Calculated properties

1. TiRuSi (Pnma), As substituting for Si, 1 in 8: DFT-PBEsol near-Fermi-level density of states (DOS, window half-width ≈ 0.4 eV) 0.585 states/eV per atom